DFT (r2SCAN) run on amorphous InGaZnO4 of low density (5.24 g/cm³), O atom (bonded to 3 In at 2.13 to 2.16 Å), defect-free, quenched sample 2 (remark: such values missed their lab check; a learned potential made the glass) finished: nuclear quadrupole coupling constant C_Q of ¹⁷O = 1.96 MHz, asymmetry parameter η of the electric field gradient tensor = 0.15